Simulation summary

Q: What does SevenNet-l3i5+D3(BJ) (machine-learned potential) give for a neutral Se vacancy in 2H-MoSe2 (P63/mmc) (24-atom cell, Mo-rich)?
A: The ΔEf is 1.66 eV.

Q: What does MACE-MPA-0 (machine-learned potential) give for a neutral B interstitial in L10 NiFe (P4/mmm) (32-atom cell, Fe-rich)?
A: The ΔEf is 0.49 eV.

Q: What does PET-OMat-S (machine-learned potential) give for a neutral S-site vacancy in trigonal NbS (P-3m1, #164) (Nb-rich limit, 36-atom supercell)?
A: The ΔEf is 0.82 eV.

Task: estimate the GGA-PBE result for a neutral Sn-on-S antisite in SnPtSSe3 (P3m1) (24-atom cell, from the pure elements) (remark: doubtful: it includes the strain energy of another functional's geometry).
Answer: ΔEf 1.39 eV

Task: estimate the GGA-PBE result for neutral H at an interstitial site in half-Heusler ZrCoSb (24-atom simulation cell, with respect to the elemental phases) (remark: doubtful: it includes the strain energy of another functional's geometry).
Answer: ΔEf 1.27 eV

Task: estimate the MACE-MPA-0 (machine-learned potential) result for a neutral Ta-site vacancy in orthorhombic TaWMoN3 (Pmn21, #31) (24-atom simulation cell, with respect to the elemental phases).
Answer: ΔEf 1.38 eV

Task: estimate the DFT-LDA result for a neutral Al antisite on the Ga site in rhombohedral GaAlO3 (R3c, #161) (40-atom simulation cell, with respect to the elemental phases) (remark: doubtful: it includes the strain energy of another functional's geometry).
Answer: ΔEf -2.98 eV

Task: estimate the GGA-PBE result for neutral B at an interstitial site in monoclinic TaW2MoSi8 (P2/m, #10) (24-atom simulation cell, with respect to the elemental phases).
Answer: ΔEf 1.50 eV

Q: What does MACE-MPA-0 (machine-learned potential) give for a neutral As antisite on the Sb site in trigonal GaAlAsSb (P3m1, #156) (biaxial ε∥ = -2%, (0001) plane in the ordered lattice's basis, cell size 36 atoms, μi at pure-element values)?
A: The ΔEf is -0.73 eV.

Q: What does DFT-LDA give for a neutral Na-site vacancy (site 2 of 2) in hexagonal NaO (P-62m, #189) (Na-rich limit, 36-atom supercell) (remark: doubtful: it includes the strain energy of another functional's geometry)?
A: The ΔEf is 2.57 eV.

Q: What does DFT-LDA give for a neutral In vacancy in Sc3InN4 (Pm-3m) (32-atom cell, from the pure elements)?
A: The ΔEf is 4.63 eV.

Task: estimate the GGA-PBEsol result for a neutral Nb antisite on the Co site in cubic NbCo2 (Fd-3m, #227) (Co-rich limit, 24-atom supercell).
Answer: ΔEf 1.43 eV

Task: estimate the PET-OMat-S (machine-learned potential) result for a neutral Al-site vacancy in triclinic ordered Ga0.75Al0.25As (P1, #1) (biaxial ε∥ = +1% in (001) ({311} in cubic indices), 32 atoms/cell, μi from the pure elements).
Answer: ΔEf 3.37 eV

Task: estimate the GGA-PBEsol result for a neutral Se-on-S antisite (site 2 of 3) in BeZn3S3Se (P3m1) (32-atom cell, from the pure elements).
Answer: ΔEf 0.46 eV

Task: estimate the PET-OMAD-S (machine-learned potential) result for neutral B at an interstitial site in tetragonal TaSiAs (P4/nmm, #129) (+1% biaxial (001) strain, 24-atom supercell, elemental reference states).
Answer: ΔEf 2.47 eV

Q: What does WC give for a neutral Sn vacancy in CdSnO3 (C2/m) (30-atom cell, from the pure elements) (remark: doubtful: it includes the strain energy of another functional's geometry)?
A: The ΔEf is 10.23 eV.

Q: What does PET-OMAD-S (machine-learned potential) give for a neutral Bi antisite on the Se site (3-fold site) in rhombohedral Bi3Se4 (R-3m, #166) (Bi-rich limit, 28-atom supercell) (remark: doubtful: it includes the strain energy of another functional's geometry)?
A: The ΔEf is -0.37 eV.

Task: estimate the r²SCAN result for a neutral Pt vacancy in PtPdGeSi (Pmc21) (32-atom cell, from the pure elements) (remark: doubtful: it includes the strain energy of another functional's geometry).
Answer: ΔEf 1.70 eV

Q: What does PBE+D4 give for a neutral P antisite on the As site (site 3 of 3) in orthorhombic Ga8PAs6Sb (Pmm2, #25) (32-atom simulation cell, with respect to the elemental phases) (remark: doubtful: it includes the strain energy of another functional's geometry)?
A: The ΔEf is -0.16 eV.

Task: estimate the r²SCAN result for a neutral Cu-site vacancy (next to 4 Al, 2 Cu and 6 Ni) in tetragonal Ni3Cu3Al2 (P-4m2, #115) (32-atom simulation cell, with respect to the elemental phases) (remark: doubtful: it includes the strain energy of another functional's geometry).
Answer: ΔEf 1.27 eV

Task: estimate the DFT-LDA result for neutral interstitial Ti in monoclinic HfTiS2Se2 (P2/m, #10) (24-atom simulation cell, with respect to the elemental phases) (remark: doubtful: it includes the strain energy of another functional's geometry).
Answer: ΔEf -2.33 eV

Q: What does MACE-MPA-0 (machine-learned potential) give for a neutral Sc vacancy in ScTaInC (P-6m2) (32-atom cell, from the pure elements)?
A: The ΔEf is 3.54 eV.

Task: estimate the GGA-PBEsol result for a neutral Al-site vacancy (site 3 of 3) in rhombohedral Al2O3 (R-3, #148) (O-rich limit, 40-atom supercell).
Answer: ΔEf 3.74 eV

Q: What does WC give for a neutral Y-site vacancy in tetragonal YSc4N5 (I4/m, #87) (40-atom simulation cell, with respect to the elemental phases) (remark: doubtful: it includes the strain energy of another functional's geometry)?
A: The ΔEf is 8.92 eV.